crystal, symmetry, method, remark, DOS within ~0.4 eV of EF [states/eV per atom], spin polarization around the Fermi energy [%], maximum atom-resolved spin moment [μB]
tetragonal TaMoCo6, P4/mmm, rSCAN, doubtful, 0.579, -37.20, 0.677